- a-SiO2 with a surface OH coverage of 4.1 per nm², reaction O-H* + HfCl4 → O-HfCl3* + HCl at a full inhibitor layer of phenylphosphonic acid (bound by PhPO3H2 + OH* → PC6H6O3* + H2O; 3.4 per nm²), less one molecule per cell,, 1.45 nm² cell, gas at 10 Pa: transition-state theory on r²SCAN+rVV10 (remark: not checked against measurements; one patch of a glass that a learned potential made; the slab has a lower form; with estimated vibrations) log10 of the prefactor of the reaction from the adsorbed state in s⁻¹ at 250 °C 13.1, log10[k(250 °C)/s⁻¹] for the adsorbed precursor state reacting -1.3
- bare Cu(111), reaction [C4H11O3Si]H* + Hf(NMe2)4 → [C4H11O3Si]Hf(NMe2)3* + HNMe2 (Hf(NMe2)4 = tetrakis(dimethylamido)hafnium) at a full inhibitor layer of butyltrihydroxysilane (bound by Si(nBu)(OH)3 → SiC4H11O3* + ½ H2; 5.4 per nm²), 1.48 nm² cell, gas at 10 Pa: transition-state theory on r²SCAN+rVV10 (remark: not checked against measurements; from a constrained structure, not a true saddle; the reference layer relaxed to a lower form; with estimated vibrations) log10 of the prefactor of the reaction from the adsorbed state in s⁻¹ at 250 °C 9.9, log10[k(250 °C)/s⁻¹] for the adsorbed precursor state reacting -34.8
- a-HfO2 with a surface OH coverage of 6.7 per nm², reaction [C6H4N3]* + Hf(NMe2)4 → NMe2* + [C6H4N3]Hf(NMe2)3* (Hf(NMe2)4 = tetrakis(dimethylamido)hafnium) at a full inhibitor layer of benzotriazole (bound by benzotriazole + OH* → C6H4N3* + H2O; 4.2 per nm²), less one molecule per cell,, 1.19 nm² cell, gas at 10 Pa: transition-state theory on r²SCAN+rVV10 (remark: not checked against measurements; from a constrained structure, not a true saddle; one patch of a glass that a learned potential made; the top is only an upper limit; the top may be a constrained point on the way into the layer; the top of the way in, as none of the reaction's own was located; with estimated vibrations) log10 of the prefactor of the reaction from the adsorbed state in s⁻¹ at 250 °C 9.8, log10[k(250 °C)/s⁻¹] for the adsorbed precursor state reacting -1.3
- clean TiN (100) facet, reaction MoO2(acac)2 → MoO2(acac)* + acac* (MoO2(acac)2 = bis(acetylacetonato)dioxomolybdenum), 1.78 nm² cell, gas at 10 Pa: transition-state theory on r²SCAN+rVV10 (remark: this method missed its lab check on sticking probabilities; a higher saddle may lie on the way; crowded by its periodic images; the adsorbed molecule has a nearly broken bond; the saddle may be that of another motion) log10 of the prefactor of the reaction from the adsorbed state in s⁻¹ at 250 °C 13.6, log10[k(250 °C)/s⁻¹] for the adsorbed precursor state reacting 4.4
- Ru(0001), with a quarter layer of O in hcp hollows (2×2), reaction Ru(EtCp)2 → C14H17Ru* + H* (by C-H scission, with the H going to the surface's O; Ru(EtCp)2 = bis(ethylcyclopentadienyl)ruthenium) at a full inhibitor layer of aniline (bound by aniline → C6H6N* + ½ H2; 4.0 per nm²), 1.76 nm² cell, gas at 10 Pa: transition-state theory on r²SCAN+rVV10 (remark: not checked against measurements; the inhibitors move aside, over an unknown barrier; with estimated vibrations) log10 of the prefactor of the reaction from the adsorbed state in s⁻¹ at 250 °C 13.5, log10[k(250 °C)/s⁻¹] for the adsorbed precursor state reacting -9.2
- bare W(110), reaction HfCl4 → HfCl3* + Cl* at a full inhibitor layer of acetylacetone (enol) (bound by Hacac → C5H7O2* + ½ H2; 2.7 per nm²), 1.48 nm² cell, gas at 10 Pa: transition-state theory on r²SCAN+rVV10 (remark: not checked against measurements; from a constrained structure, not a true saddle; the top may be a constrained point on the way into the layer; with estimated vibrations) log10 of the prefactor of the reaction from the adsorbed state in s⁻¹ at 250 °C 11.3
- bare TaN(100) (cubic, distorted), reaction HfCl4 → HfCl3* + Cl* at a full inhibitor layer of aniline (bound by aniline → C6H6N* + ½ H2; 3.9 per nm²), 1.54 nm² cell, gas at 10 Pa: transition-state theory on r²SCAN+rVV10 (remark: not checked against measurements; from a constrained structure, not a true saddle; its electronic state is in doubt; the ideal slab's distortion is peculiar to this cell; the top may be a constrained point on the way into the layer; with estimated vibrations) log10 of the prefactor of the reaction from the adsorbed state in s⁻¹ at 250 °C 13.1